Task: estimate the DFT-PBEsol result for Mg substituting for Al at the Σ3 (112)[1-10] symmetric tilt grain boundary in CsCl-type RuAl (1.15 solute atoms/nm²) (remark: not checked against measurements).
Answer: energy of segregation from the same kind of site in bulk RuAl to the most stable site (negative if bound) -0.31 eV